Relaxed structures from a DFT study of an O vacancy near the interface of HfO2 on Ge(001)

They can include metastable forms and reference structures, such as a clean host or a free molecule. Learned potentials proposed many of the starting structures, and made any amorphous part.

A periodic cell (Ge88H4Hf37O85), relaxed in r2SCAN:
214
Lattice="11.3521 0 0 0 11.3521 0 -0.0988 -0.4446 27.7928" pbc="T T T"
Ge 7.977 5.859 0.18
Ge 0.304 2.44 0.474
Ge 6.054 7.761 0.544
Ge 11.097 8.715 0.534
Ge 2.645 0.075 0.563
Ge 5.078 3.288 0.647
Ge 3.257 5.037 0.715
Ge 8.762 11.182 0.756
Ge 9.736 6.989 1.643
Ge 6.955 9.779 1.722
Ge 6.952 4.288 1.848
Ge 4.175 1.416 1.914
Ge 4.198 6.985 1.914
Ge 1.409 4.092 1.963
Ge 1.296 9.944 1.97
Ge 10.053 1.388 2.062
Ge 11.239 5.626 3.144
Ge 8.453 2.844 3.233
Ge 8.435 8.429 3.219
Ge 5.642 11.289 3.202
Ge 2.76 8.459 3.259
Ge 2.743 2.68 3.448
Ge 5.612 5.631 3.407
Ge -0.004 11.289 3.519
Ge 7.068 1.352 4.646
Ge 1.33 7.014 4.636
Ge 9.878 4.241 4.685
Ge 7.056 7.065 4.748
Ge 9.836 9.815 4.731
Ge 4.223 9.882 4.676
Ge 4.204 4.165 4.763
Ge 1.396 1.334 4.922
Ge 8.461 -0.051 6.106
Ge 5.663 2.75 6.12
Ge 2.768 5.624 6.093
Ge 8.486 5.652 6.147
Ge 11.298 8.415 6.111
Ge 5.638 8.488 6.139
Ge 2.858 -0.1 6.218
Ge 11.288 2.828 6.175
Ge 7.067 4.196 7.537
Ge 4.189 7.044 7.522
Ge 1.378 9.819 7.549
Ge 4.285 1.357 7.596
Ge 9.871 1.367 7.553
Ge 1.395 4.241 7.569
Ge 9.914 7.043 7.592
Ge 7.075 9.905 7.556
Ge -0.032 -0.075 8.935
Ge 5.623 5.624 8.93
Ge 5.701 -0.054 9.008
Ge 2.844 2.815 8.961
Ge 8.496 2.817 8.982
Ge -0.005 5.641 9.003
Ge 2.787 8.428 8.987
Ge 8.517 8.515 8.985
Ge 1.408 1.356 10.302
Ge 7.058 7.064 10.306
Ge 7.114 1.389 10.41
Ge 4.232 4.246 10.428
Ge 9.965 4.204 10.407
Ge 4.242 9.858 10.35
Ge 1.37 7.057 10.466
Ge 9.949 9.912 10.467
Ge 2.84 -0.03 11.705
Ge 8.534 5.725 11.708
Ge 0.046 2.72 11.789
Ge 5.685 2.804 11.8
Ge 5.635 8.421 11.758
Ge 8.582 0.057 11.871
Ge 2.761 5.619 11.88
Ge 0.019 8.507 11.947
Ge 7.285 4.151 13.089
Ge 7.053 9.952 13.077
Ge 4.189 1.403 13.159
Ge 1.344 4.175 13.288
Ge 4.21 7.027 13.26
Ge 9.913 7.041 13.317
Ge 1.542 9.971 13.272
Ge 10.058 1.39 13.388
Ge 5.925 5.682 14.316
Ge 5.523 -0.129 14.46
Ge 9.113 3.341 14.543
Ge 10.822 5.129 14.501
Ge 8.221 8.405 14.527
Ge 3.213 8.81 14.645
Ge 2.66 2.591 14.675
O 6.798 7.263 14.731
Ge 0.341 0.132 14.797
O 4.387 10.077 15.291
O 1.524 1.377 15.513
H 6.318 0.548 15.591
H 11.266 5.388 15.927
O 5.92 5.231 16.044
O 3.524 2.864 16.168
O 8.649 3.086 16.234
O 2.577 8.478 16.223
O 11.032 10.707 16.189
O 8.056 8.853 16.258
O 3.099 5.662 16.39
O 8.518 5.999 16.695
Hf 6.623 7.151 16.871
O 0.035 7.923 17.053
O 5.021 8.149 17.21
Hf 1.92 6.92 17.435
O 4.395 0.609 17.462
O 8.108 0.557 17.541
Hf 7.521 4.217 17.459
O 2.166 10.71 17.529
O 5.79 3.085 17.566
Hf 4.039 4.434 17.598
Hf 2.465 1.384 17.68
Hf 4.085 9.866 17.679
O 0.332 5.65 17.858
Hf 0.37 9.756 17.91
Hf 6.273 1.192 18.101
Hf 8.18 9.873 18.118
O 2.292 3.371 18.215
Hf 9.908 6.756 18.171
O 6.181 10.344 18.291
O 5.85 5.684 18.406
O 7.661 7.77 18.544
O 0.552 1.251 18.566
Hf 9.788 1.547 18.6
O 9.991 10.849 18.591
O 2.03 8.392 18.847
O 8.071 2.753 18.944
O 2.876 5.701 18.948
O 10.509 3.481 18.986
O 8.342 5.309 18.97
O 9.979 8.605 19.013
Hf 0.948 4.368 19.312
O 4.046 9.958 19.688
O 2.897 1.156 19.777
O 5.85 1.001 20.014
O 4.332 3.749 20.041
Hf 6.825 6.512 19.953
O 0.646 10.252 19.998
O 10.376 6.058 20.087
O 7.967 10.252 20.149
Hf 9.173 4.151 20.423
O 5.983 8.195 20.543
O 10.115 1.226 20.61
Hf 9.932 10.034 20.645
Hf 1.095 0.913 20.69
Hf 5.925 10.293 20.718
O 1.124 2.916 20.826
Hf 2.476 9.077 20.759
Hf 3.452 5.415 20.945
Hf 4.402 2.019 21.015
O 1.35 5.433 21.048
O 3.416 7.362 21.311
O 7.927 5.555 21.369
O 5.447 5.795 21.626
O 9.467 8.334 21.739
O 8.163 3.005 21.853
O 10.467 4.369 21.996
Hf 10.878 6.57 22.016
O 0.804 8.233 22.021
O 1.905 10.777 22.049
O 4.132 9.548 22.1
O 5.287 0.355 22.368
O 10.643 10.885 22.38
O 3.026 1.698 22.456
Hf 6.792 4.315 22.544
Hf 5.178 7.854 22.471
O 8.026 0.353 22.574
Hf 0.98 3.876 22.644
O 3.025 4.378 22.644
O 6.725 9.406 22.569
Hf 9.499 1.579 22.72
O 5.274 3.039 22.681
O 0.253 1.937 23.261
Hf 3.528 -0.19 23.372
Hf 0.572 9.702 23.432
Hf 8.415 8.331 23.452
O 0.692 5.75 23.554
O 9.425 6.499 23.61
O 6.789 7.143 23.682
Hf 6.662 -0.186 23.939
Hf 3.725 3.151 24.091
O 4.362 7.305 24.261
O 2.42 9.638 24.268
O 9.335 3.257 24.402
O 7.149 4.71 24.383
O 10.297 8.903 24.41
O 9.505 0.808 24.695
O 1.69 3.582 24.686
O 4.906 10.305 24.688
O 2.945 1.293 24.913
O 7.971 9.813 24.874
O 0.348 -0.358 25.143
O 6.834 1.504 25.056
O 4.611 4.578 25.13
Hf 9.159 5.151 25.112
Hf 0.935 1.596 25.176
Hf 5.829 6.173 25.207
Hf 1.311 5.643 25.515
Hf 3.587 8.709 25.635
Hf 9.762 10.434 25.645
Hf 8.487 2.138 25.892
O 2.086 7.419 25.854
O 10.821 5.569 26.124
O 7.769 6.277 26.298
O 10.924 2.273 26.622
O 5.215 7.543 26.684
O 8.435 3.925 26.912
O 8.568 0.346 27.041
H 5.35 2.413 27.015
O 2.341 4.799 26.999
H 0.355 7.91 27.03
O 3.27 9.931 27.185
O 1.482 0.89 27.537
O 9.86 9.602 27.642

A periodic cell (Ge88H4Hf37O85, charge +2), relaxed in r2SCAN:
214
Lattice="11.3521 0 0 0 11.3521 0 -0.0988 -0.4446 27.7928" pbc="T T T"
Ge 8.226 5.528 0.347
Ge 5.908 7.956 0.42
Ge 2.639 0.073 0.544
Ge 0.313 2.436 0.466
Ge 11.14 8.734 0.491
Ge 5.123 3.211 0.613
Ge 3.323 4.98 0.694
Ge 8.814 11.216 0.744
Ge 9.858 6.977 1.654
Ge 7.078 9.764 1.722
Ge 4.212 1.359 1.894
Ge 1.459 4.062 1.938
Ge 6.977 4.127 1.916
Ge 4.283 6.875 1.919
Ge 1.341 9.915 1.963
Ge 10.117 1.365 2.084
Ge 11.317 5.591 3.158
Ge 2.841 8.421 3.229
Ge 8.502 8.37 3.221
Ge 5.673 11.224 3.187
Ge 8.518 2.775 3.297
Ge 2.797 2.648 3.428
Ge 5.709 5.581 3.428
Ge 0.055 11.249 3.529
Ge 1.406 6.979 4.63
Ge 7.104 1.278 4.654
Ge 9.94 4.218 4.701
Ge 4.27 9.837 4.68
Ge 9.891 9.781 4.734
Ge 4.249 4.124 4.758
Ge 7.124 7.032 4.768
Ge 1.451 1.31 4.917
Ge 5.705 2.704 6.117
Ge 2.825 5.588 6.099
Ge 0.008 8.379 6.104
Ge 5.683 8.448 6.147
Ge 8.503 11.248 6.119
Ge -0.011 2.792 6.182
Ge 8.545 5.618 6.165
Ge 2.903 11.222 6.215
Ge 7.11 4.156 7.534
Ge 4.233 7.01 7.532
Ge 1.421 9.791 7.549
Ge 4.325 1.322 7.601
Ge 9.912 1.332 7.554
Ge 1.444 4.208 7.575
Ge 9.969 7.014 7.598
Ge 7.115 9.861 7.571
Ge 0.004 -0.11 8.938
Ge 5.665 5.583 8.931
Ge 5.738 -0.088 9.015
Ge 2.885 2.78 8.97
Ge 8.533 2.78 8.982
Ge 0.04 5.608 9.007
Ge 2.825 8.4 8.99
Ge 8.559 8.473 8.995
Ge 1.436 1.326 10.307
Ge 7.093 7.021 10.318
Ge 7.146 1.361 10.415
Ge 4.273 4.216 10.436
Ge 9.995 4.177 10.405
Ge 4.273 9.831 10.357
Ge 1.403 7.032 10.468
Ge 9.978 9.883 10.473
Ge 2.867 -0.056 11.71
Ge 8.567 5.682 11.726
Ge 0.066 2.695 11.786
Ge 5.725 2.775 11.815
Ge 5.66 8.385 11.762
Ge 8.605 0.028 11.876
Ge 2.79 5.592 11.876
Ge 0.041 8.474 11.949
Ge 7.324 4.112 13.126
Ge 7.072 9.921 13.077
Ge 4.212 1.384 13.165
Ge 1.363 4.154 13.277
Ge 4.227 6.995 13.266
Ge 9.935 7.012 13.329
Ge 1.558 9.943 13.265
Ge 10.074 1.374 13.387
Ge 5.947 5.654 14.321
Ge 5.531 -0.163 14.454
Ge 10.859 5.108 14.517
Ge 8.23 8.373 14.531
Ge 9.157 3.312 14.6
Ge 3.207 8.775 14.648
Ge 2.673 2.583 14.669
O 6.8 7.243 14.733
Ge 0.351 0.114 14.773
O 4.372 10.06 15.277
O 1.528 1.365 15.495
H 6.325 0.504 15.592
H -0.039 5.373 15.938
O 5.932 5.215 16.053
O 3.478 2.883 16.193
O 2.548 8.492 16.233
O 11.005 10.711 16.16
O 8.728 3.06 16.319
O 8.045 8.829 16.26
O 3.082 5.681 16.44
O 8.497 5.985 16.706
Hf 6.58 7.15 16.873
O -0.013 7.921 17.039
O 4.986 8.153 17.18
O 4.349 0.607 17.41
Hf 7.497 4.216 17.448
Hf 1.866 6.926 17.448
O 8.05 0.565 17.49
O 2.117 10.729 17.531
Hf 2.436 1.408 17.639
O 5.755 3.095 17.58
Hf 4.031 9.868 17.625
Hf 3.991 4.444 17.652
O 0.275 5.668 17.892
Hf 0.315 9.762 17.879
Hf 6.215 1.183 18.052
Hf 8.138 9.885 18.083
O 2.229 3.388 18.233
Hf 9.847 6.778 18.158
O 6.129 10.34 18.268
O 5.761 5.708 18.42
O 0.518 1.273 18.54
Hf 9.727 1.594 18.511
O 7.611 7.758 18.552
O 9.942 10.899 18.551
O 1.971 8.399 18.844
O 8.028 2.743 18.963
O 10.461 3.505 19.007
O 8.256 5.295 18.989
O 2.782 5.715 19.007
O 9.91 8.656 18.958
Hf 0.897 4.393 19.341
O 3.998 9.96 19.646
O 2.886 1.201 19.761
O 5.803 1.012 19.97
O 4.28 3.817 20.047
Hf 6.758 6.503 19.959
O 0.585 10.248 19.974
O 10.283 6.095 20.092
O 7.904 10.28 20.109
Hf 9.071 4.111 20.43
Hf 1.051 0.929 20.578
O 10.053 1.258 20.561
O 5.939 8.196 20.554
Hf 9.868 10.114 20.595
Hf 2.448 9.109 20.724
Hf 5.87 10.303 20.659
O 1.097 2.925 20.843
Hf 4.413 2.076 20.982
Hf 3.402 5.459 20.997
O 1.266 5.471 21.135
O 3.378 7.402 21.324
O 7.848 5.537 21.4
O 5.4 5.833 21.72
O 9.464 8.41 21.683
O 8.076 3.032 21.936
Hf 10.842 6.611 21.948
O 10.397 4.316 21.972
O 1.892 10.836 21.977
O 0.796 8.219 22.063
O 4.118 9.592 22.063
O 5.289 0.407 22.338
O 10.634 10.953 22.332
O 3.067 1.789 22.468
Hf 5.149 7.895 22.49
O 6.696 9.447 22.537
O 8.043 0.326 22.553
O 5.276 3.125 22.649
Hf 9.501 1.573 22.672
Hf 0.924 3.835 22.663
Hf 6.8 4.407 22.712
O 2.935 4.464 22.719
Hf 3.514 -0.134 23.3
O 0.264 1.926 23.296
Hf 8.38 8.429 23.388
Hf 0.532 9.76 23.377
O 9.37 6.609 23.501
O 0.314 5.562 23.719
O 6.753 7.261 23.794
Hf 6.642 -0.144 23.898
Hf 3.719 3.163 24.054
O 2.376 9.733 24.195
O 9.433 3.194 24.311
O 4.306 7.289 24.266
O 10.252 8.957 24.358
O 7.406 4.975 24.548
O 4.877 10.329 24.632
O 9.475 0.806 24.674
O 1.702 3.585 24.74
Hf 9.543 5.097 24.802
O 2.969 1.304 24.899
O 7.93 9.851 24.874
O 6.867 1.586 24.999
O 4.775 4.583 25.003
O 0.321 -0.349 25.143
Hf 0.971 1.586 25.193
Hf 5.793 6.242 25.27
Hf 3.512 8.788 25.543
Hf 1.32 5.662 25.552
Hf 9.744 10.444 25.628
O 1.982 7.484 25.712
Hf 8.526 2.15 25.847
O 10.837 5.628 26.228
O 10.918 2.281 26.62
O 5.095 7.763 26.614
O 8.593 4.087 26.743
O 8.567 0.401 27.047
H 5.453 2.374 26.985
O 2.509 4.941 26.966
H 0.381 7.955 26.97
O 3.221 9.936 27.143
O 6.894 6.232 27.328
O 1.493 0.901 27.518
O 9.871 9.612 27.62

A periodic cell (Ge88H4Hf37O85, charge +1, net moment 1 μB), relaxed in r2SCAN:
214
Lattice="11.3521 0 0 0 11.3521 0 -0.0988 -0.4446 27.7928" pbc="T T T"
Ge 8.226 5.507 0.292
Ge 6.032 7.88 0.399
Ge 2.642 0.078 0.544
Ge 0.32 2.446 0.458
Ge 11.121 8.732 0.509
Ge 5.099 3.238 0.622
Ge 3.325 5.02 0.709
Ge 8.79 11.217 0.757
Ge 9.807 6.983 1.645
Ge 6.997 9.801 1.7
Ge 4.191 1.387 1.905
Ge 1.447 4.094 1.932
Ge 6.965 4.155 1.902
Ge 4.292 6.951 1.884
Ge 1.324 9.932 1.964
Ge 10.107 1.383 2.071
Ge 11.299 5.621 3.15
Ge 2.81 8.433 3.227
Ge 8.446 8.405 3.187
Ge 5.676 11.295 3.203
Ge 8.5 2.792 3.287
Ge 2.768 2.673 3.425
Ge 5.68 5.618 3.399
Ge 0.034 11.269 3.521
Ge 1.378 7.01 4.642
Ge 7.083 1.329 4.688
Ge 4.234 4.155 4.743
Ge 9.924 4.237 4.686
Ge 9.857 9.796 4.713
Ge 4.255 9.87 4.656
Ge 7.101 7.052 4.752
Ge 1.43 1.328 4.915
Ge 8.486 -0.081 6.115
Ge 5.686 2.753 6.13
Ge 2.806 5.611 6.091
Ge 11.323 8.404 6.104
Ge 5.66 8.473 6.128
Ge 11.319 2.813 6.176
Ge 8.525 5.638 6.152
Ge 2.89 11.237 6.206
Ge 7.089 4.193 7.543
Ge 4.217 7.032 7.524
Ge 1.398 9.813 7.541
Ge 4.307 1.345 7.593
Ge 9.896 1.349 7.551
Ge 1.428 4.225 7.566
Ge 9.943 7.035 7.595
Ge 7.096 9.878 7.561
Ge -0.011 -0.09 8.937
Ge 5.647 5.616 8.939
Ge 5.72 -0.071 9.003
Ge 2.866 2.795 8.966
Ge 8.514 2.798 8.976
Ge 0.021 5.625 8.996
Ge 2.804 8.417 8.979
Ge 8.532 8.49 8.995
Ge 1.423 1.341 10.309
Ge 7.074 7.043 10.329
Ge 4.256 9.845 10.348
Ge 7.129 1.372 10.408
Ge 4.255 4.23 10.431
Ge 9.982 4.189 10.399
Ge 1.388 7.044 10.461
Ge 9.963 9.897 10.466
Ge 2.852 -0.046 11.708
Ge 8.552 5.694 11.719
Ge 0.053 2.706 11.786
Ge 5.706 2.784 11.807
Ge 5.641 8.404 11.764
Ge 8.589 0.038 11.871
Ge 2.773 5.601 11.874
Ge 0.026 8.484 11.942
Ge 7.311 4.117 13.113
Ge 7.06 9.933 13.081
Ge 4.198 1.39 13.164
Ge 1.351 4.161 13.281
Ge 4.216 7.001 13.262
Ge 9.925 7.018 13.322
Ge 1.546 9.947 13.263
Ge 10.063 1.376 13.383
Ge 5.935 5.653 14.314
Ge 5.518 -0.155 14.458
Ge 10.841 5.112 14.511
Ge 8.22 8.374 14.524
Ge 9.142 3.315 14.584
Ge 3.197 8.776 14.644
Ge 2.661 2.581 14.673
O 6.794 7.239 14.731
Ge 0.339 0.113 14.776
O 4.366 10.057 15.281
O 1.518 1.361 15.501
H 6.307 0.514 15.599
H 11.29 5.376 15.934
O 5.93 5.205 16.047
O 3.479 2.865 16.195
O 2.549 8.474 16.231
O 11.004 10.702 16.167
O 8.707 3.052 16.299
O 8.044 8.817 16.258
O 3.082 5.66 16.438
O 8.497 5.971 16.702
Hf 6.585 7.134 16.869
O -0.01 7.905 17.037
O 4.988 8.134 17.181
O 4.35 0.593 17.419
Hf 7.495 4.2 17.444
Hf 1.869 6.907 17.444
O 8.061 0.544 17.492
O 2.121 10.707 17.528
Hf 2.433 1.387 17.648
O 5.757 3.076 17.575
Hf 3.99 4.42 17.649
Hf 4.038 9.851 17.624
O 0.279 5.649 17.886
Hf 0.32 9.744 17.881
Hf 6.224 1.164 18.051
Hf 8.142 9.863 18.084
O 2.225 3.367 18.231
Hf 9.851 6.756 18.158
O 6.136 10.322 18.257
O 5.771 5.684 18.416
O 0.519 1.244 18.546
Hf 9.737 1.564 18.52
O 7.618 7.738 18.549
O 9.946 10.87 18.558
O 1.973 8.376 18.844
O 8.031 2.722 18.956
O 10.465 3.479 18.999
O 8.268 5.274 18.983
O 2.787 5.693 19.002
O 9.918 8.628 18.964
Hf 0.896 4.375 19.343
O 4.005 9.936 19.644
O 2.882 1.169 19.762
O 5.809 0.986 19.967
O 4.28 3.784 20.033
Hf 6.765 6.479 19.955
O 0.592 10.226 19.975
O 10.296 6.066 20.089
O 7.908 10.251 20.109
Hf 9.078 4.085 20.427
O 5.944 8.17 20.546
Hf 1.053 0.9 20.604
O 10.063 1.233 20.564
Hf 9.873 10.083 20.602
Hf 2.454 9.081 20.726
Hf 5.875 10.274 20.665
O 1.106 2.901 20.834
Hf 4.413 2.043 20.976
Hf 3.409 5.429 20.989
O 1.274 5.448 21.131
O 3.383 7.372 21.318
O 7.854 5.506 21.392
O 5.404 5.803 21.703
O 9.467 8.378 21.684
O 8.086 2.997 21.928
O 10.408 4.288 21.961
Hf 10.853 6.58 21.951
O 1.904 10.799 21.983
O 0.803 8.191 22.063
O 4.13 9.562 22.057
O 5.302 0.373 22.334
O 10.658 10.922 22.327
O 8.063 0.282 22.542
O 3.071 1.746 22.46
Hf 5.153 7.861 22.489
O 6.703 9.411 22.537
O 5.277 3.086 22.634
Hf 9.514 1.542 22.675
Hf 0.932 3.805 22.661
O 2.944 4.421 22.701
Hf 6.802 4.366 22.696
Hf 3.528 -0.173 23.309
O 0.283 1.885 23.278
Hf 8.388 8.391 23.391
Hf 0.55 9.728 23.389
O 9.384 6.574 23.505
O 0.336 5.536 23.707
O 6.768 7.208 23.766
Hf 6.659 -0.175 23.894
Hf 3.724 3.126 24.047
O 2.398 9.689 24.198
O 9.467 3.155 24.296
O 4.312 7.273 24.255
O 10.262 8.927 24.359
O 7.42 4.909 24.519
O 4.897 10.303 24.634
O 9.49 0.765 24.664
O 1.71 3.55 24.726
Hf 9.545 5.055 24.806
O 2.982 1.27 24.895
O 7.94 9.815 24.873
O 6.882 1.559 24.975
O 4.78 4.545 24.976
O 0.333 -0.383 25.147
Hf 0.982 1.553 25.197
Hf 5.81 6.199 25.253
Hf 1.333 5.641 25.552
Hf 3.54 8.754 25.57
Hf 9.751 10.41 25.637
O 2.004 7.456 25.731
Hf 8.544 2.114 25.838
O 10.847 5.606 26.217
O 10.926 2.258 26.601
O 5.119 7.71 26.615
O 8.646 4.022 26.731
O 8.57 0.384 27.035
H 5.413 2.394 26.991
O 2.508 4.894 26.953
H 0.359 7.947 26.989
O 6.963 6.134 27.129
O 3.212 9.946 27.128
O 1.502 0.909 27.503
O 9.856 9.609 27.629

A periodic cell (Ge88H4Hf37O85, charge +1, net moment 1 μB), relaxed in r2SCAN:
214
Lattice="11.3521 0 0 0 11.3521 0 -0.0988 -0.4446 27.7928" pbc="T T T"
Ge 8.202 5.516 0.33
Ge 5.903 7.934 0.413
Ge 2.617 0.067 0.541
Ge 0.301 2.424 0.465
Ge 11.115 8.717 0.497
Ge 5.088 3.2 0.597
Ge 3.306 4.968 0.697
Ge 8.799 11.2 0.749
Ge 9.827 6.959 1.657
Ge 7.054 9.747 1.725
Ge 4.191 1.353 1.891
Ge 1.444 4.05 1.943
Ge 6.951 4.108 1.898
Ge 4.271 6.863 1.916
Ge 1.319 9.903 1.96
Ge 10.106 1.352 2.086
Ge 11.307 5.588 3.156
Ge 2.824 8.411 3.22
Ge 8.486 8.364 3.219
Ge 5.662 11.225 3.185
Ge 8.498 2.763 3.285
Ge 2.786 2.641 3.429
Ge 5.701 5.572 3.415
Ge 0.045 11.24 3.529
Ge 1.393 6.972 4.637
Ge 7.09 1.27 4.664
Ge 9.923 4.206 4.689
Ge 4.255 9.827 4.67
Ge 9.88 9.772 4.734
Ge 4.244 4.121 4.755
Ge 7.112 7.022 4.765
Ge 1.441 1.302 4.919
Ge 5.704 2.708 6.117
Ge 2.826 5.59 6.097
Ge 0.007 8.381 6.104
Ge 5.675 8.45 6.137
Ge 8.502 11.25 6.117
Ge -0.019 2.793 6.176
Ge 8.544 5.614 6.16
Ge 2.904 11.218 6.211
Ge 7.108 4.16 7.539
Ge 4.234 7.011 7.534
Ge 4.324 1.322 7.598
Ge 9.911 1.33 7.558
Ge 1.442 4.206 7.57
Ge 9.969 7.014 7.595
Ge 1.419 9.793 7.552
Ge 7.112 9.86 7.565
Ge 0.014 -0.099 8.941
Ge 5.674 5.596 8.936
Ge 5.744 -0.082 9.009
Ge 2.892 2.788 8.967
Ge 8.54 2.788 8.982
Ge 0.047 5.613 9.002
Ge 2.831 8.407 8.99
Ge 8.564 8.48 8.992
Ge 1.447 1.334 10.313
Ge 7.102 7.029 10.328
Ge 7.151 1.366 10.413
Ge 4.279 4.222 10.436
Ge 10.005 4.182 10.407
Ge 4.281 9.839 10.359
Ge 1.409 7.037 10.468
Ge 9.984 9.889 10.471
Ge 2.883 -0.042 11.715
Ge 8.586 5.696 11.726
Ge 0.082 2.706 11.789
Ge 5.738 2.787 11.814
Ge 5.675 8.403 11.766
Ge 8.617 0.041 11.873
Ge 2.806 5.606 11.876
Ge 0.056 8.487 11.946
Ge 7.344 4.119 13.124
Ge 7.085 9.941 13.085
Ge 4.228 1.398 13.17
Ge 1.38 4.166 13.278
Ge 4.243 7.009 13.27
Ge 9.952 7.026 13.331
Ge 1.573 9.952 13.269
Ge 10.088 1.383 13.388
Ge 5.972 5.669 14.312
Ge 5.549 -0.142 14.463
Ge 10.878 5.122 14.514
Ge 8.256 8.398 14.533
Ge 9.178 3.324 14.599
Ge 2.694 2.599 14.672
O 6.826 7.258 14.734
Ge 3.227 8.792 14.653
Ge 0.368 0.128 14.772
O 4.387 10.082 15.294
O 1.547 1.377 15.505
H 6.333 0.523 15.61
H -0.019 5.385 15.935
O 5.962 5.224 16.049
O 3.488 2.891 16.208
O 2.568 8.499 16.243
O 11.024 10.726 16.166
O 8.748 3.067 16.323
O 8.053 8.839 16.27
O 3.099 5.688 16.452
O 8.516 5.996 16.706
Hf 6.596 7.159 16.866
O -0.002 7.928 17.037
O 5.006 8.166 17.183
O 4.36 0.62 17.424
Hf 7.51 4.223 17.434
Hf 1.876 6.932 17.45
O 8.059 0.567 17.493
O 2.13 10.734 17.538
Hf 2.444 1.417 17.634
O 5.768 3.105 17.581
Hf 4.045 9.879 17.622
Hf 3.998 4.447 17.663
O 0.284 5.674 17.895
Hf 0.325 9.77 17.877
Hf 6.229 1.195 18.061
Hf 8.144 9.887 18.087
O 2.234 3.391 18.243
Hf 9.858 6.78 18.158
O 6.138 10.349 18.281
O 5.76 5.716 18.421
O 0.525 1.274 18.541
Hf 9.735 1.593 18.509
O 7.62 7.761 18.556
O 9.949 10.897 18.552
O 1.971 8.398 18.851
O 8.032 2.741 18.959
O 10.466 3.504 19.004
O 8.26 5.295 18.983
O 2.785 5.717 19.015
O 9.921 8.654 18.962
Hf 0.899 4.399 19.347
O 4.002 9.961 19.647
O 2.892 1.202 19.765
O 5.812 1.019 19.978
Hf 6.761 6.507 19.953
O 0.591 10.251 19.974
O 4.287 3.817 20.054
O 10.288 6.087 20.092
O 7.913 10.279 20.116
Hf 9.071 4.107 20.424
Hf 1.06 0.931 20.577
O 10.058 1.256 20.561
O 5.938 8.196 20.553
Hf 9.876 10.105 20.595
Hf 2.45 9.11 20.727
Hf 5.874 10.304 20.66
O 1.1 2.925 20.843
Hf 4.413 2.073 20.988
Hf 3.403 5.458 21.004
O 1.266 5.47 21.139
O 3.378 7.401 21.327
O 7.849 5.536 21.392
O 5.4 5.833 21.724
O 9.461 8.4 21.683
O 8.071 3.029 21.923
O 10.396 4.304 21.966
Hf 10.84 6.603 21.952
O 1.887 10.834 21.98
O 0.791 8.216 22.061
O 4.117 9.592 22.063
O 5.284 0.406 22.339
O 10.622 10.942 22.338
O 3.061 1.785 22.469
Hf 5.15 7.896 22.493
O 6.698 9.446 22.534
O 8.03 0.337 22.553
Hf 9.498 1.572 22.672
O 5.271 3.122 22.659
Hf 0.921 3.828 22.667
Hf 6.797 4.401 22.699
O 2.933 4.456 22.722
Hf 3.509 -0.137 23.304
O 0.259 1.92 23.3
Hf 8.379 8.42 23.39
Hf 0.527 9.753 23.38
O 9.362 6.597 23.504
O 0.312 5.556 23.711
O 6.749 7.266 23.801
Hf 6.639 -0.148 23.901
Hf 3.712 3.157 24.063
O 2.372 9.729 24.191
O 9.417 3.185 24.302
O 4.296 7.284 24.256
O 10.248 8.945 24.362
O 7.384 4.966 24.534
O 4.874 10.323 24.629
O 9.469 0.797 24.672
O 1.695 3.577 24.742
Hf 9.519 5.083 24.809
O 2.966 1.298 24.9
O 7.928 9.845 24.87
O 6.859 1.576 25.004
O 4.749 4.577 25.022
O 0.314 -0.357 25.141
Hf 0.966 1.577 25.205
Hf 5.777 6.234 25.269
Hf 3.501 8.779 25.546
Hf 1.307 5.656 25.554
Hf 9.738 10.435 25.633
O 1.97 7.479 25.697
Hf 8.523 2.134 25.851
O 10.82 5.619 26.221
O 10.902 2.276 26.615
O 5.073 7.751 26.61
O 8.583 4.076 26.722
O 8.56 0.389 27.045
H 5.41 2.359 26.968
O 2.477 4.943 26.975
H 0.35 7.935 26.976
O 3.201 9.933 27.133
O 6.878 6.211 27.285
O 1.476 0.892 27.493
O 9.854 9.598 27.612
